DFT results

With ωB97M-V//ωB97X-D3(BJ), we obtain for the gas-phase dissociative ionization e⁻ + GeCl4(py) → GeCl3(py) + Cl⁺ + 2 e⁻ (py: pyridine) (remark: not checked against measurements) a thermodynamic threshold energy at 0 K of 16.30 eV. With rev-vdW-DF2, we obtain for CN adsorbed on the Ru(0001) surface precovered with 5.9 × 10^14 N atoms/cm² (surface cell area 1.02 nm²) a net charge of the adsorbed species by Bader analysis of -0.65 e, a work function shift upon adsorption of 0.21 eV and a maximum harmonic vibrational wavenumber of the adsorbate of 1704 cm^-1. Calculations on ScPd (space group Pm-3m) with r2SCAN + SOC (remark: not checked against measurements) yield a ballistic-limit conductance per cross-sectional area, current crossing the (001) plane of 0.835 ×10¹⁵ S/m², a ballistic-limit conductance per cross-sectional area, current crossing the (110) plane of 0.949 ×10¹⁵ S/m², a ballistic-limit conductance per cross-sectional area, current crossing the (111) plane of 1.01 ×10¹⁵ S/m² and an average Sharvin conductance per unit area over all plane orientations of 0.945 ×10¹⁵ S/m². Calculations on dissociation of adsorbed SiBrCl3 into SiCl3* and Br* on Si-terminated Mo5Si3(110) with harmonic transition-state theory on r2SCAN+rVV10//rev-vdW-DF2 (remark: the same calculation in rev-vdW-DF2 missed its lab check on barriers; DFT didn't follow the whole path) yield a log₁₀ of the forward rate constant k_f (s⁻¹) at 200 °C of 7.2, a log₁₀ of the forward rate constant k_f (s⁻¹) at 300 °C of 8.1, a log₁₀ of the forward rate constant k_f (s⁻¹) at 400 °C of 8.8, a log10(k_rev/s⁻¹) at 300 °C, per site at unit coverages of -6.9 and a log10 of the reactive sticking coefficient at 300 °C of -4.7. Calculations on a free-standing (110) film of 8 cation layers cut from polar orthorhombic (Pca21) HfO2 (polar axis c, with 3 HF taken up on each face per 36 Å² cell) with r2SCAN+rVV10 (remark: not checked against measurements) yield a mean Bader charge of the cations in cation layer 1, counted inward from the surface and averaged over the two faces of 2.71 e, a mean Bader charge of the cations in cation layer 2, counted inward from the surface and averaged over the two faces of 2.67 e, a mean Bader charge of the cations in cation layer 3, counted inward from the surface and averaged over the two faces of 2.66 e and a mean Bader charge of the cations in cation layer 4, counted inward from the surface and averaged over the two faces of 2.66 e. With r2SCAN-D4//ωB97X-D3(BJ), we obtain for the gas-phase reaction e + FeF2(CO)3 → FeF(CO)3 + F⁺ + 2e (remark: not checked against measurements; a ground state's spin is unsure) a thermodynamic threshold energy at 0 K of 20.81 eV. With RPBE, we obtain for Li–vacancy pair on the Al sublattice in Al3Li (space group Pm-3m) (remark: not checked against measurements) a binding energy (positive if bound) for Al vacancy and Li on Al's site of 0.06 eV. With r²SCAN, we obtain for polar orthorhombic (Pca21) Hf0.5Zr0.5O2 with Sn on 6.25% of the cation sites ((001) film, 0% biaxial strain, Hf15Zr15Sn2O64 SQS cell, single domain, axis 1 = long axis, axis 3 ∥ P (fluorite reference)) (remark: not checked against measurements) an elastic stiffness constant C44 of 90 GPa, an elastic stiffness constant C55 of 79 GPa and an elastic stiffness constant C66 of 124 GPa. Calculations on a Ge atom (bonded to 1 Si at 2.40 Å and 3 Ge at 2.44 to 2.45 Å; 9.0 Å into the Si0.25Ge0.75 from the interface) in a stack of SiO2 on relaxed Si0.25Ge0.75(001) with PBEsol ΔSCF on HSE06 geometries (remark: atoms' shifts narrowly missed their lab check; one small model of the interface; the alloy is an ordered stand-in) yield a ΔBE(Ge 2p) vs. the Si0.25Ge0.75 interior mean of 0.00 eV, an initial-state Ge 2p binding-energy shift with respect to the average line position in the Si0.25Ge0.75 interior of 0.00 eV and a final-state (relaxation) component of the Ge 2p chemical shift referenced to the mean peak position inside the Si0.25Ge0.75 of 0.00 eV. With r²SCAN, we obtain for tetragonal (P42/nmc) ZrO2 with La on 12.5% of the cation sites and compensating vacancies on 3.12% of the O sites, with the dopants clustered on neighbouring sites (Zr28La4O62 supercell, zero stress) (remark: not checked against measurements; the tetragonal cell is distorted, and is tetragonal only on average) a shortest axis of the pseudocubic unit cell of 5.176 Å, a middle pseudocubic lattice parameter of 5.187 Å and a longest pseudocubic lattice parameter of 5.265 Å. Calculations on the aqueous conversion of [Ag(NH3)(H2O)3]⁺ (roughly tetrahedral, singlet) to [Ag(NH3)(H2O)2]⁺ (T-shaped, singlet) (reaction balanced with liquid water) with LC-ωPBE-D3(BJ)/SMD//B3LYP-D4 with no outer waters (remark: not checked against measurements) yield a standard free energy change ΔG° at 25 °C of -11.2 kJ/mol. Calculations on a Zn atom (bonded to 3 O; 3.60 Å from the defect) at interstitial H (charge -1; as a hydroxyl; nearest metals In at 2.6 Å, Zn at 2.7 Å, In at 2.7 Å, In at 2.7 Å and In at 2.8 Å) in a-In–Ga–Zn–O with cation ratio In:Ga:Zn = 2:1:2 with HSE06 on r2SCAN geometries (remark: such values missed their lab check; a learned potential made the glass; it may ionize in a larger cell; metals trap two of the electrons, and in HSE06 such forms are almost never as stable as charge +1; includes a lasting rearrangement of the glass) yield an electric quadrupole interaction constant C_Q(⁶⁷Zn) of 55.4 MHz.